{"formula": "beta-acetonitrile (MeCN)", "case": "uniaxial strain ∥ [010]: +4.5%, transverse dimensions constant", "xc": "HSE06+D3", "average distance from each atom to its closest neighbor [angstrom]": 1.112, "minimum first-shell coordination distance d_min of C [angstrom]": 1.091, "distance from carbon to the furthest atom in its first coordination sphere [angstrom]": 1.155}
{"formula": "C6H6 (benzene)", "sg": "Pbca", "case": "+1.5% (010) biaxial strain", "xc": "r2SCAN+rVV10", "CBM effective mass [m₀]": 1.67}
{"formula": "Cr5Ni", "sg": "Cmmm", "xc": "DFT-PBEsol", "remark": "doubtful", "density of states N(E) averaged over approximately E_F ± 0.2 eV [states/eV per atom]": 1.123, "electron spin polarization in an energy window around E_F [%]": -6.17, "maximum site-projected spin moment [Bohr magnetons]": 1.170}
{"formula": "CdCr2GeO6", "sg": "R3", "xc": "DFT-r2SCAN", "polycrystalline shear modulus in the Voigt-Reuss-Hill approximation [GPa]": 94.08, "isotropic Young's modulus in the Voigt–Reuss–Hill (VRH) scheme [GPa]": 245.6, "elastic stiffness coefficient c11 [GPa]": 357.2, "elastic stiffness coefficient c12 [GPa]": 171.2, "elastic stiffness coefficient c13 [GPa]": 137.1, "elastic stiffness coefficient c33 [GPa]": 299.7}
{"formula": "Pb2Sn2MgCdSe6", "sg": "C2", "xc": "DFT-PBEsol", "formation energy from the elements [eV atom⁻¹]": -0.6}
{"formula": "Ag3ClI2", "sg": "Imm2", "xc": "PET-MAD-S 1.6 (machine-learned potential)", "polycrystalline shear modulus in the Voigt-Reuss-Hill approximation [GPa]": 1.90, "isotropic Young's modulus in the Voigt–Reuss–Hill (VRH) scheme [GPa]": 5.55, "Voigt-Reuss-Hill Poisson ratio ν_VRH": 0.459, "longitudinal acoustic velocity (polycrystalline average) [km/s]": 2.187, "isotropic aggregate V_S [km/s]": 0.603, "elastic Debye temperature θ_D [K]": 64.23}
{"formula": "Ni3HgAl2", "sg": "P4/mmm", "xc": "DFT-r2SCAN", "density of states N(E) averaged over approximately E_F ± 0.2 eV [states/eV per atom]": 0.452}
{"formula": "NiRhPdGa", "sg": "F-43m", "case": "+2% (001) biaxial strain", "xc": "DFT (LDA)", "total magnetic moment per atom [μ_B/atom]": 0.2}
{"formula": "SrO (strontium oxide)", "sg": "P63/mmc", "xc": "DFT-r2SCAN", "CBM effective mass [m₀]": 0.72, "observed": "SrO (Fm-3m): electron mass = 0.77 m_e (polaron, Hall mobility)"}
{"formula": "HfZrSi2", "sg": "P4/mmm", "case": "+1% uniaxial strain along [100]", "xc": "SCAN", "density of states N(E) averaged over approximately E_F ± 0.2 eV [states/eV per atom]": 0.216, "average v_F [10⁵ m/s]": 4.104, "strain energy per atom [meV/atom]": 0.570, "uniaxial normal stress (compression negative) [GPa]": 0.840}
{"formula": "AgAlTe2 (silver aluminum telluride)", "sg": "Amm2", "xc": "LAK", "density of states N(E) averaged over approximately E_F ± 0.4 eV [states/eV per atom]": 0.140}
{"formula": "C2N2Te", "sg": "Cmce", "xc": "HLE16", "theoretical smallest direct gap [eV]": 3.005}
{"formula": "MnNi5Al4", "sg": "P4/mmm", "xc": "DFT-PBEsol", "formation energy from the elements [eV atom⁻¹]": -0.5}
{"formula": "ZrNb3Os", "sg": "R3m", "xc": "DFT-HSE06", "remark": "doubtful: it includes the strain energy of another functional's geometry", "formation energy from the elements [eV atom⁻¹]": -0.2}
{"formula": "Mn2Hf3Si4", "sg": "C2/m", "xc": "PET-OMat-S (machine-learned potential)", "compression modulus [GPa]": 163}
{"formula": "WTe3Se8", "sg": "R-3m", "xc": "rev-vdW-DF2", "formation energy from the elements [eV atom⁻¹]": 0.0}
{"formula": "Pt5CuAl4", "sg": "P4/mmm", "xc": "DFT-r2SCAN", "remark": "doubtful: the cell is unstable against strain in DFT", "elastic stiffness coefficient c11 [GPa]": 198.5, "elastic stiffness coefficient c12 [GPa]": 247.8, "elastic stiffness coefficient c13 [GPa]": 145.0, "elastic stiffness coefficient c33 [GPa]": 387.5, "elastic stiffness coefficient c44 [GPa]": 82.80}
{"formula": "TaIr7", "sg": "Fm-3m", "xc": "RPA@r2SCAN", "formation energy from the elements [eV atom⁻¹]": -0.3}
{"formula": "FeOBr (iron oxybromide)", "sg": "P2/c", "xc": "BEEF-vdW", "maximum site-projected spin moment [Bohr magnetons]": 3.701}
{"formula": "NaBaLaBr6", "sg": "P3", "case": "+0.5% (0001) biaxial strain", "xc": "DFT-PBEsol", "average volume per atom [A^3/atom]": 30}
{"formula": "Na2LiNiH6", "sg": "Fm-3m", "case": "3 GPa", "xc": "v2-sregTM", "density of states N(E) averaged over approximately E_F ± 0.2 eV [states/eV per atom]": 0.258}
{"formula": "Ti4CoAu", "sg": "P4/mmm", "xc": "EAM (force field)", "remark": "doubtful: it relaxed to a cell whose proportions differ from the given one's by over 8%; without LO-TO splitting", "highest-frequency Γ mode without LO–TO splitting [cm^-1]": 279}
{"formula": "Nb4B2GeSe", "sg": "P-6m2", "case": "cell parameters taken from Nb4B2SnSe", "xc": "LAK", "density of states N(E) averaged over approximately E_F ± 0.2 eV [states/eV per atom]": 0.374}
{"formula": "SrV2MoO8", "sg": "C2/m", "case": "-2.25% biaxial strain in the (010) plane", "xc": "PBEsol+U", "maximum site-projected spin moment [Bohr magnetons]": 1.176}
{"formula": "BaAgN", "sg": "C2/c", "xc": "HSE12s", "theoretical band gap E_g [eV]": 1.2}
{"formula": "Nb3VS8", "sg": "P-6m2", "xc": "r2SCAN+D3(BJ)", "calculated density [g/cm³]": 4.285, "average distance from each atom to its closest neighbor [angstrom]": 2.449, "lattice parameter along the a axis [angstrom]": 3.306, "c [angstrom]": 24.00, "S-site bond length averaged over the 3 nearest neighbours [angstrom]": 2.450}
{"formula": "ScInB2O6", "sg": "R-3", "xc": "DFT-PBEsol", "CBM effective mass [m₀]": 0.68}
{"formula": "PbCd4Se5", "sg": "I-4", "xc": "DFT-r2SCAN", "frequency of the lowest Γ-point optical mode (negative values denote imaginary frequencies) [cm^-1]": 40.60}
{"formula": "Hf5In2N3", "sg": "R-3m", "xc": "BEEF-vdW", "density of states N(E) averaged over approximately E_F ± 0.2 eV [states/eV per atom]": 0.353}
{"formula": "NaCaIrH6", "sg": "P4/nmm", "xc": "DFT-r2SCAN", "CBM effective mass [m₀]": 0.54}
{"formula": "CsHgScF6", "sg": "P312", "xc": "OFR2", "formation energy from the elements [eV atom⁻¹]": -2.8}
{"formula": "Ga3BP4", "sg": "I-42m", "case": "ordered, space group I-42m", "xc": "PET-OMAD-S (machine-learned potential)", "compression modulus [GPa]": 95}